Computed values

Formula; Symmetry; Theory; Bulk modulus [GPa]
TaVIr10; C2/m; PET-OMat-S (machine-learned potential); 324
Ag2Sn3; P-3m1; vdW-DF2; 32
ZrSe2I2; C2/m; rVV10; 21
Zr2CSb; P6_3/mmc; HSE06; 149